Q: What does DD-PBE0 on HSE06 geometries give for Li on Zn's site next to S on O's site in wurtzite ZnO (P63mc) (charge 0, spin 1/2, about Cs symmetry, nucleus: S with 3 Zn at 2.28 to 2.30 Å and 1 Li at 2.43 Å, part of the defect and with the most spin) (remark: this charge is never the stable one; the isotropic part lacks core polarization)?
A: The isotropic ³³S hyperfine coupling a is 15.0 MHz and the axial ³³S hyperfine coupling b (A∥ = a + 2b) is 60.9 MHz.

Q: What does PBEsol on HSE06 geometries give for a magnesium–sulfur defect pair (Mg_C–S_C) in cubic diamond (carbon) (charge -1, spin 1/2, about Cs symmetry, nucleus: S with 3 C at 1.71 to 1.84 Å and 1 Mg at 2.12 Å, part of the defect and with the most spin) (remark: this charge is never the stable one; probably depends on the cell's size; the isotropic part lacks core polarization)?
A: The isotropic ³³S hyperfine coupling a is 14.5 MHz and the axial ³³S hyperfine coupling b (A∥ = a + 2b) is 16.8 MHz.